Simulation summary

monoclinic Mg₈Cu₅AuGe₂ (#12) (at 4 GPa) was studied in r2SCAN meta-GGA, where its density of states within about 0.4 eV of the Fermi energy equals 0.259 states/eV per atom.
orthorhombic VSnS₃Se (#46) (biaxially strained by -1% in the (001) plane) was studied in DFT (PBEsol), where its density of states within about 0.4 eV of the Fermi energy equals 0.512 states/eV per atom, its electron spin polarization in an energy window around EF equals 32.09 %, its maximum site-projected spin moment equals 0.780 μB, its strain energy per atom equals 0.917 meV/atom and its direction-averaged in-plane stress σip (positive for tension) equals -0.674 GPa.